DFT results

| Crystal | System | Theory | ¹⁴N Fermi contact hyperfine constant [MHz] | Dipolar hyperfine coupling T of ¹⁴N (A∥ = A_iso + 2T) [MHz] | CQ(¹⁴N) [MHz] | Atomic spin population (Voronoi partitioning) [electrons] |
|---|---|---|---|---|---|---|
| aluminum nitride | nitrogen self-interstitial adjacent to zirconium replacing aluminum, charge +1, spin 1/2, about C1 symmetry, nucleus: N with 4 Al at 1.86 to 1.91 Å, 2.79 Å from the atom with the most spin | DD-PBE0 on HSE06 geometries | 6.40 | 1.73 | -0.45 | 0.031 |